Simulation summary

1. K4MnF6 (R-3c, No. 167): r2SCAN+U Mn–F nearest-neighbor distance 2.13 Å, K–F nearest-neighbor distance 2.58 Å
2. Ba8PtAu2In (P2/m, No. 10): DFT-r2SCAN Ba–Pt nearest-neighbor distance 3.12 Å, Ba–Au nearest-neighbor distance 3.31 Å, Ba–In nearest-neighbor distance 3.46 Å